RPA@r2SCAN predicts that ordered Hf₀.₅Ti₀.₅Ir₃ (Fm3̄m) has a ΔH_mix relative to TiIr₃ (Pm3̄m) and HfIr₃ (Pm3̄m) of 1.354 meV atom⁻¹.
rSCAN predicts that Ir₉Ti₂Hf (P3̄m1) (remark: doubtful: it includes the strain energy of another functional's geometry) has a ΔH_mix relative to TiIr₃ (Pm3̄m) and HfIr₃ (Pm3̄m) of 9.291 meV atom⁻¹.